{"compound": "rutile-type zirconia(001)", "space_group": "P4₂/mnm", "system": "d_slab = 4.8 Å", "method": "r2SCAN", "electron affinity [eV]": 1.85, "lab value": "ZrO2 (phase not stated): electron affinity = 2.5 eV"}
{"compound": "zinc-blende ZnTe(110)", "system": "d_slab = 15.0 Å", "method": "r2SCAN+D3(BJ)", "remark": "doubtful: it includes the strain energy of another functional's geometry", "surface energy [J/m²]": 0.46, "lab value": "surface energy = 0.56 J/m² ((110) face, fracture energy, fracture experiments)"}